Simulation summary

In3/Pt(111), best structure from the search, no reaction with the substrate by RPBE (remark: the same calculation in r2SCAN+rVV10 missed its lab check) -> Eb/n relative to isolated adatoms (positive = attractive) -0.11 eV, ΔE for detaching one adatom to infinite separation on the surface -0.18 eV, binding energy per atom relative to free atoms (positive = bound) 3.15 eV
GaAs (F-43m, no. 216), Ni interstitial at the perfect screw (0°) dislocation, Burgers vector 1/2⟨110⟩, line along ⟨110⟩, core structure: glide set, reconstructed with a double period, one defect per 16.0 Å of line by r2SCAN meta-GGA (remark: this method missed its lab check in Si) -> segregation energy to the dislocation with EF at VBM + 0.14 eV, sign chosen so that positive means attraction 1.06 eV, segregation energy to the dislocation with EF at VBM + 0.79 eV, sign chosen so that positive means attraction 1.09 eV
first transition state in the aqueous cleavage of the Si-N bond of Si(NH2)(OH)2-N(SiH3)2 (a cluster model of silicon nitride) by two HF, 3 further explicit waters, etchant at 1 mol/L, its parts already together, associative path; at this point: Si-F forms by B3LYP-D4/C-PCM -> Si–N distance to the leaving group 1.710 Å, magnitude of the unstable-mode frequency 133 cm^-1, internuclear distance of the nascent Si–F bond 2.380 Å, ∠(forming bond, bond to LG) 85 °
ordered In0.5Al0.5P (P-4m2, no. 115), vanadium-for-In substitution by r2SCAN meta-GGA -> number of unpaired spins in charge state +1 1, number of unpaired spins in charge state 0 2, number of unpaired spins in charge state -1 3, on-site magnetic moment of V in the +1 charge state, integrated over the PAW sphere 1.21 μ_B, on-site magnetic moment of V in the 0 charge state, integrated over the PAW sphere 1.87 μ_B, on-site magnetic moment of V in the -1 charge state, integrated over the PAW sphere 2.33 μ_B
P vacancy point defect near the junction of GaAs(001) and In0.5Ga0.5P lattice-coherent with it in the plane, 6.3 Å into the In0.5Ga0.5P from interface 1, at a site bonded to 2 Ga + 2 In, Fermi level at the VBM of GaAs, against black P by HSE06 hybrid DFT (remark: one site in one model; includes a wider rearrangement of the stack; not checked against measurements) -> defect formation energy E_f for q = -3 6.45 eV
InGaZnO4 (P2/m), Ga on Zn's site next to a vacancy of In, with its cations ordered, on the In site with 6 O neighbours at a mean 2.19 Å, net spin 2 μB at charge 0 and 1 μB at charge -1 by DD-r2SCAN (remark: one charge is never the lowest (negative U); the same atoms are lower as another defect; from an extrapolated curve; such barriers missed their lab check, and real ones can be far lower) -> classical electron capture barrier at charge 0 from the configuration coordinate diagram 0.24 eV, classical thermal barrier for hole capture from the 1D configuration-coordinate model, starting charge state -1 0.00 eV
4H-SiC (P63mc, no. 186), pair made of a N-for-C substitution and an O-for-C substitution, C(h)–C(h) pair, M = 1 μB (q = +2), M = 0 μB (q = +1), metastable at q = +1 by HSE06 hybrid DFT (remark: the pair isn't bound at some charges; other motions may carry the capture; such barriers missed their lab check, and real ones can be far lower) -> electron capture barrier from Marcus theory (initial charge state +2) 0.07 eV
a-In-Zn-O (cation ratio In:Zn = 1:2), Zn atom (bonded to 4 O; 3.21 Å from the defect) at interstitial H (charge -1; as H on metal; nearest metals Zn at 1.6 Å, Zn at 1.7 Å, Zn at 3.2 Å, Zn at 3.2 Å and Zn at 3.2 Å) by r2SCAN meta-GGA (remark: not checked against measurements; a learned potential made the glass; usually not the lowest form at this charge; without the cell's charged background, about 0.2 eV higher per unit of positive charge; with the core hole its sign may differ) -> Zn 1s binding energy shift without final-state effects, relative to the Zn average in the defect-free film -0.20 eV, Zn 1s binding energy shift in the initial-state approximation, relative to the same atom without the defect -0.11 eV
fluorinated (001) surface of monoclinic HfO2 with a bridging F coverage of 7.6 nm⁻², surface Hf atom (bonded to 4 O and 2 F, and to N of the adsorbate; 1.0 Å below the adsorbate-free surface's top heavy atom) beside intact adsorbed N2H4, adsorbed at an areal density of 0.95/nm² by r2SCAN on r2SCAN+rVV10 geometries (remark: one of several forms of this termination; the surface is metastable, as it has a lower form) -> net Bader charge of the hafnium atom in the ground state 2.64 e, q_Bader(Hf) with the core hole (hole charge included) 2.81 e
a-In-Zn-O (cation ratio In:Zn = 5:1), O atom (neighbours Zn at 2.02 Å (which has 5 O), In at 2.14 Å (6 O), In at 2.24 Å (5 O), In at 2.29 Å (5 O)), quenched structure 4, no defects by LAK ΔSCF on r2SCAN geometries (remark: not checked against measurements; a learned potential made the glass) -> XPS chemical shift ΔEb of the O 1s level relative to its mean in the defect-free film 0.38 eV
anatase TiO2 (I41/amd, no. 141), interstitial Hf, at the energy minimum of the migration path by HSE06 hybrid DFT (remark: not checked against measurements) -> P_min (q = +4, EF at VBM), lowest principal value of the elastic dipole tensor Pij (P > 0 for expansion) 27.8 eV, P2 (principal elastic dipole components ordered P1 ≤ P2 ≤ P3, positive = expansive), q = +4, EF = E_VBM 37.9 eV, maximum eigenvalue of the elastic dipole tensor Pij for q = +4 and EF = E_VBM (positive = expansive) 40.1 eV
α-quartz SiO2, pair made of a Zr-for-Si substitution and interstitial F, charge 0, spin 1/2, about C1 symmetry, nucleus: O with 2 Si at 1.61 Å, 2.42 Å from the atom with the most spin by HSE06 hybrid DFT -> ¹⁷O HFC principal value Aii (lowest in magnitude) 1.50 MHz, ¹⁷O principal hyperfine coupling constant (middle by magnitude) 1.67 MHz, ¹⁷O HFC principal value Aii (greatest in magnitude) -23.3 MHz, core-polarisation term of the isotropic ¹⁷O HFCC 6.58 MHz
reaction Rh(EtCp)(CO)2* → Rh(cyclo[C(CHCH3)CHCHCHCH])(CO)2* + H* on Rh(111) precovered with 10.2 H per nm², slab area 1.57 × 10⁻¹⁴ cm² per cell by harmonic transition-state theory on rev-vdW-DF2 (remark: this method missed its lab check on clean surfaces' barriers; may be too fast, as any rise to the separated fragments isn't counted) -> log₁₀ of the forward rate constant kf (s⁻¹) at 200 °C 8.3, log₁₀ of the forward rate constant kf (s⁻¹) at 300 °C 9.1, log₁₀ of the forward rate constant kf (s⁻¹) at 400 °C 9.6, base-10 logarithm of the reaction probability per incident gas molecule at 300 °C, if not blocked by the layer 0.0
wurtzite GaN (P63mc, no. 186), pair made of a F-for-N substitution and a P-for-N substitution, charge +1, spin 1/2, about C1 symmetry, nucleus: Ga with 3 N at 1.94 Å and 1 P at 2.25 Å, 3.6 Å from the atom with the most spin by PBEsol on HSE06 geometries (remark: this charge is never the stable one; the isotropic part lacks core polarization) -> ⁶⁹Ga isotropic hyperfine coupling 48.5 MHz, b(⁶⁹Ga) (axial hf term, A∥ = a + 2b) 2.88 MHz
a single Mo adatom on Au(111) under 1.5% of biaxial compression by RPBE (remark: the same calculation in r2SCAN+rVV10 missed its lab check on metal adatoms; the adatom is metastable, as it's lower once it enters or rearranges the surface) -> adatom binding energy relative to the free atom (negative = bound) -1.965 eV
near-interface O vacancy plus F at the 4H-SiC(11-20)/SiO2 interface, distance from interface 1 into the amorphous SiO2: 0.6 Å by HISS (remark: one site in one model; the same calculation in HSE06 missed its lab check) -> defect level (+1/-1) above EV of 4H-SiC 2.77 eV
β-Si3N4 (0001) with 6.0 NH2 and 6.0 NH per square nanometre, in which 6.0 NH2 per square nanometre have been exchanged for Cl, one impact of a neutral 50 eV Ar atom, normal-incidence trajectory, lateral offset 0.08 Å from H (0.7 Å above top) and 0.49 Å from N (0.1 Å below top), T = 0 K, evaluated when the force on the projectile is greatest by RPBE on r2SCAN geometries (remark: not checked against measurements; one trajectory, not a mean) -> system potential energy measured from that of the unperturbed target and the free projectile 18.73 eV
HBr adsorbed on Ge(111), with one Cl on each top Ge atom, coverage 0.80 per nm², intact by r2SCAN+rVV10 -> minimum non-bonding separation of adsorbate H from surface Cl 2.85 Å, largest Δr(Br–H) upon adsorption 0.003 Å
single In adatom on suspended single-layer 1H-MoS2 containing one S vacancy in its upper face, at 2% biaxial tension by rev-vdW-DF2 on r2SCAN+rVV10 geometries (remark: not checked against measurements; the top is a crossing of two electronic states) -> Ea for penetration of the sheet from above, from the landing site 5.64 eV, crossing barrier from the lower face to the upper face, with the landed adatom as initial state 5.22 eV
Mg interstitial in hydrogenated amorphous silicon carbonitride (a-SiCN:H, 21 at.% H), charge state q = 0, arithmetic mean over cells by r2SCAN+rVV10 on r2SCAN geometries (remark: not checked against measurements; the glass is a bond-switching model; the guest binds to a flaw of the glass in some cells; a lower path may be missing; the glass settles at the lowest site, which raises the barrier) -> Em for migration 10 Å away from the lowest-energy site 2.70 eV
a-Ga-Zn-O (cation ratio Ga:Zn = 1:1), O atom (bonded to 2 Ga and 2 Zn; 3.83 Å from the defect) at an O vacancy with one H 2.4 Å away (charge -1; as H on metal; the missing O was bonded to 1 Ga and 2 Zn; the metals nearest to the vacant site are Ga at 1.4 Å, Zn at 1.6 Å, Zn at 1.7 Å, Ga at 3.3 Å and Ga at 3.4 Å) by r2SCAN meta-GGA (remark: such values missed their lab check; a learned potential made the glass; metals trap two of the electrons) -> C_Q (e²qQ/h) of ¹⁷O -2.63 MHz, EFG asymmetry parameter η 0.68
tetragonal SrTiO3, pair made of a Mg-for-Ti substitution and a Nb-for-Ti substitution, charge -1, atom: Nb with 6 O at 1.90 to 2.01 Å, part of the defect by HSE06 ΔSCF on r2SCAN geometries (remark: such values missed their lab check, which had only other elements) -> Nb 3d core-level shift with respect to Nb_Ti in the +1 charge state -0.10 eV
α-Al2O3, Bi-for-Al substitution, spin magnetic moments of 0 and 1 μB in charge states +2 and +1, respectively by HISS (remark: such values missed their lab check) -> emission FWHM at 0 K for electron capture in charge state +2 0.74 eV, emission bandwidth at 0 K for hole capture by a center of charge +1 0.67 eV
sphalerite-type AlN with 6.25% Mg occupancy of the cation sites and a compensating vacancy fraction of 2.08% on the N sites, σ = 0, single SQS configuration, Al45Mg3N47 by GGA-PBEsol (remark: not checked against measurements) -> a-axis length 4.404 Å
CHOH on Ir(111) with 2.5 Me-amd nm⁻² preadsorbed, 1.61 nm² cell, Me-amd: N,N'-dimethylacetamidinate by r2SCAN+rVV10//rev-vdW-DF2 (remark: the same calculation in rev-vdW-DF2 missed its lab check on clean surfaces; the clean surface's cell may differ in width) -> adsorption energy relative to that on the clean surface (positive = destabilized) 0.27 eV
IrSi (Pnma, no. 62), solute K atoms, rich limits from the elemental reference phases or the onset of spontaneous vacancy formation, neglecting secondary compound phases by r2SCAN meta-GGA (remark: this method missed its lab check; may not be converged with the cell's size; this route is in doubt) -> Ir-rich equilibrium activation enthalpy of diffusion via V_Si, with its most stable site as the zero of energy 2.30 eV, equilibrium activation energy for diffusion by the Si vacancy mechanism, relative to its most stable site (Si-rich limit) 5.76 eV
hexafluorobutadiene adsorbed on hydroxylated bixbyite In2O3(111), with 3.4 bridging OH per nm², coverage 0.56 per nm², intact by r2SCAN+rVV10 (remark: electrons probably enter the slab's conduction band, so it's sensitive to the cell and method; a lower structure may have been missed; a bond of the surface opens) -> minimum C-In distance between adsorbate C and surface In 2.23 Å, minimum C-O distance between adsorbate C and surface O 1.33 Å, minimum H-bond length, surface O-H···F (H···acceptor distance) 2.05 Å, largest adsorption-induced change in C-C bond length 0.243 Å, largest Δr(C–F) upon adsorption 0.131 Å
a free-standing (100) film of 2 cation layers cut from antipolar orthorhombic (Pbca) ZrO2, indexed on a 10.1 × 5.3 × 5.1 Å cell, bare by one-shot HSE06 on r2SCAN+rVV10 orbitals and geometries (remark: not checked against measurements; it may have no barrier to the lower form; only metastable) -> surface energy per unit area (mean of both faces) 1.59 J/m^2, energy difference E − Em (m: bulk monoclinic P21/c phase) 1380.0 meV per cation
HfZrO4 (Pc), interstitial N, net spin 0 μB at charge +3 and 1 μB at charge +2, in a metastable form at charge +2 by HSE06 hybrid DFT (remark: one vibration describes it poorly; from an extrapolated curve; such values missed their lab check) -> Huang–Rhys factor S for relaxation in charge state +2 from the geometry of charge state +3 120
outward migration of atomic fluorine at the aluminum-terminated (110) surface of Al3Ti, 1.4 F atoms/nm², from the lowest-energy site at a depth of 2.15–5 Å to the lowest-energy site within 2.15 Å below the surface by BEEF-vdW + harmonic transition-state theory on rescaled rev-vdW-DF2 geometries and vibrations (remark: not checked against measurements; almost no barrier, so only a formal rate) -> base-10 logarithm of the rate constant in s⁻¹ at 200 °C 12.9, base-10 logarithm of the rate constant in s⁻¹ at 300 °C 12.9, base-10 logarithm of the rate constant in s⁻¹ at 400 °C 12.9
N substituting for O near the a-Al2O3/a-InGaZnO4 interface, 0.6 Å deep in the a-InGaZnO4 layer measured from interface 2, bonded to 1 Al, 1 Ga and 1 In by HSE06 hybrid DFT (remark: one site in one model) -> net spin moment, q = +3 2 μ_B, shortest bond length of the N atom, to O, charge state +3 1.231 Å, partial charge of the nitrogen atom from intrinsic atomic orbitals, charge state +3 -0.10 e, Hirshfeld spin moment of the N atom carrying the most spin, charge state +3 0.97 μ_B
Si(100)-(2×1), with one Cl on each dimer atom, one impact of a neutral 50 eV Kr atom, incident along the normal, on a line that passes 1.91 Å from Si 1.2 Å below the top and 0.14 Å from Si 2.5 Å below the top, slab at 0 K, depths below the host's highest atom, negative above it by r2SCAN molecular dynamics (remark: one trajectory, not a mean) -> projectile KE after 1.2 fs 50.04 eV, projectile KE after 7.3 fs 49.95 eV, projectile KE after 13.3 fs 49.48 eV, projectile KE after 19.4 fs 48.45 eV, projectile KE after 25.6 fs 47.52 eV, projectile KE after 31.8 fs 47.63 eV